Calculated properties

DFT-r2SCAN predicts that a neutral C vacancy in NbTi<sub>2</sub>CN<sub>2</sub> (space group I4/mmm) (30-atom cell) has a near-Fermi-level density of states (DOS, window half-width ≈ 0.4 eV) of 0.394 states/eV per atom.
SOGGA gives a C dopant on a B site in Rh<sub>9</sub>La<sub>3</sub>B<sub>2</sub>Ge (space group P-3m1) (25% C) a near-Fermi-level density of states (DOS, window half-width ≈ 0.4 eV) of 0.497 states/eV per atom.
PBEsol+SOC gives a neutral Sc-on-In antisite in InCoIrSc (space group F-43m) (32-atom cell) (remark: doubtful) a near-Fermi-level density of states (DOS, window half-width ≈ 0.4 eV) of 0.449 states/eV per atom.
DFT-r2SCAN predicts that a neutral W vacancy in WSiC<sub>2</sub> (space group R3m) (28-atom cell) has a near-Fermi-level density of states (DOS, window half-width ≈ 0.4 eV) of 0.338 states/eV per atom.